First-principles data

formula  symmetry  method  remark  result
C8H12CuN2O8S2  P21/c  r2SCAN+rVV10  -  formation energy relative to the convex hull 172 meV per atom; energy of cohesion 4.60 eV atom⁻¹; volumetric mass density 2.03 g cm⁻³
C12H16Fe2N4O2S2  Cc  r2SCAN+rVV10  -  atomic volume 11 Å³ per atom
CoSCl  C2/m  r2SCAN+rVV10  -  d_NN(Co–S) 2.18 Å; d_NN(Co–Cl) 2.35 Å
Mn2Ga9  P21/c  r2SCAN  -  average volume of manganese atoms by Bader partitioning 13.0 Å3; average volume of gallium atoms by Bader partitioning 17.8 Å3
Sc4CPSe2  P2/m  r2SCAN  metallic, and in good metals electrons carry most of the heat  Pugh ratio (K/G) 1.41; speed of longitudinal sound waves 6.85 km s⁻¹; v_t 4.13 km s⁻¹; Debye velocity 4.57 km s⁻¹; Θ_D 519 K; κ_min 1.2 W m-1 K-1
ScNiRhGa  F-43m  r2SCAN  -  formation energy -0.7 eV atom⁻¹
TaSn2  I4/mcm  r2SCAN  -  bare Drude plasma energy 5.21 eV; smallest eigenvalue of the unscreened plasma frequency tensor 4.97 eV; first (lowest) plasmon energy 16.74 eV; solar absorptivity of the opaque material 43 %; daylight transmission at 10 nm thickness 24 %; width of the hyperbolic frequency range 0.00 eV
LaGaSe2  P21/m  r2SCAN+rVV10  -  formation energy -1.6 eV atom⁻¹
Li2LaAlO4  I-42m  r2SCAN  -  unsigned quadrupole coupling constant (QCC) of La 6.60 MHz; highest ν_NQR(La) 1.42 MHz; Al-site V_zz 0.29 ×10²¹ V/m²; asymmetry parameter η of the Al EFG tensor 0.00; unsigned quadrupole coupling constant (QCC) of Al 1.03 MHz; highest ν_NQR(Al) 0.310 MHz
C18H14Cl2CoN2  P2/c  r2SCAN+rVV10  -  average volume of nitrogen atoms by Bader partitioning 13.2 Å3; average volume of hydrogen atoms by Bader partitioning 5.8 Å3; average volume of cobalt atoms by Bader partitioning 11.9 Å3; average volume of carbon atoms by Bader partitioning 10.5 Å3; average volume of chlorine atoms by Bader partitioning 33.3 Å3
AgAt  F-43m  r2SCAN+rVV10  -  Pugh ratio (K/G) 8.29; speed of longitudinal sound waves 2.23 km s⁻¹; v_t 0.72 km s⁻¹; Debye velocity 0.82 km s⁻¹; Θ_D 73 K; κ_min 0.18 W m-1 K-1
CsMoBr6  C2/c  r2SCAN+U+rVV10  -  formation energy -0.9 eV atom⁻¹
LaIClF  R3m  r2SCAN+rVV10  -  electron band mass 37.00 m_0
Sc5Fe2Te2  Cmcm  r2SCAN  -  average Sc Bader charge 1.31 e; average Fe Bader charge -1.73 e; average Te Bader charge -1.55 e
C10H20CdN10O10  P-1  r2SCAN+rVV10  -  d_NN(O–H) 0.97 Å; d_NN(N–H) 1.03 Å; d_NN(C–H) 1.08 Å; d_NN(C–O) 1.24 Å; minimum N–N interatomic distance 1.31 Å; d_NN(C–N) 1.34 Å
Rb2KMoF6  Fm-3m  r2SCAN+U shifted to the HSE06 gap  -  direct-transition absorption onset at α = 10 × 10⁴ cm⁻¹ 8.08 eV; linear absorption coefficient (direct transitions, 589 nm) 0.00 per μm; η_max of an ideal 0.5 μm thick solar cell (direct transitions only) 0.0 %